Computed values

HSE06 run on tetragonal P42/nmc Hf0.25Zr0.75O2 with Ba substituting 3.12% of the cation sites and charge-compensating vacancies on 1.56% of the O sites, stress-free, one quasi-random Zr24Hf7BaO63 cell (remark: not checked against measurements; the tetragonal cell is distorted, and is tetragonal only on average) finished: tr(ε_∞)/3 = 4.60
LDA run on lanthanum and tungsten co-doped tetragonal-phase HfO2 (P42/nmc), at 6.25% and 3.12% of cation sites, respectively, stress-free, one quasi-random Hf29La2WO64 cell (remark: not checked against measurements; the tetragonal cell is distorted, and is tetragonal only on average) finished: tr(ε_∞)/3 = 5.28